DFT results

Calculations on Sb_2/1T-PtSe2 (monolayer) (non-reacted adsorption configuration) with rev-vdW-DF2 (remark: the same calculation in r2SCAN+rVV10 missed its lab check) yield an energy difference between heaped or upright and flat-lying structures (former minus latter) of 0.23 eV.